{"compound": "LaCN2Cl", "space_group": "P21/m", "system": "-2.4% biaxial strain in the (001) plane", "method": "vdW-DF", "remark": "doubtful", "mh* (harmonic average over directions) [m₀]": 2.117}
{"compound": "C10H14O4Pt", "space_group": "P-1", "system": "+0.5% biaxial strain in the (001) plane", "method": "r2SCAN+rVV10", "remark": "doubtful", "mh* (harmonic average over directions) [m₀]": 2.276}